We ran DFT-r2SCAN on the lanthanum cobalt carbide LaCoC [P4/mmm, #123] and found that its density is 6.50 g/cm³, its energy above competing phases is 70 meV/atom, its cohesive energy is 5.58 eV/atom and its states at Fermi level is 0.42 per eV per atom.
When Ba2SiP4 [I-42d, #122] is calculated with LAK, the density is 3.78 g/cm³ and the energy above competing phases is -31 meV/atom.
We ran DFT-r2SCAN on TcTe2O6 [I4cm, #108] and found that its density is 5.55 g/cm³ and its cohesive energy is 4.32 eV/atom.
When the gallium telluride Ga3Te2 [P6_3/mmc, #194] is calculated with r2SCAN+rVV10, the density is 5.59 g/cm³, the energy above competing phases is 227 meV/atom, the cohesive energy is 2.93 eV/atom and the states at Fermi level is 0.34 per eV per atom.